[transition-state theory on r2SCAN+rVV10 (no better than guessing on published processes)] bare C54-TiSi2(001) versus amorphous SiO2 with 4.1 OH per nm², initial uptake of tricarbonyl(trimethylenemethane)ruthenium after the inhibitor pyridine (100 Pa; a layer with a one-molecule gap in each cell wherever it stays), precursor at 10 Pa (remark: this method missed its lab check on sticking probabilities; first steps on ideal surfaces, not a film's selectivity; one patch of a glass that a learned potential made; the reference surface relaxed to a lower form; the slab has a lower form; this approach missed its lab check on selectivity; uptake on TiSi2(001) is rough): log10 of the uptake rate on TiSi2(001) over that on SiO2 (150 °C) = -15.2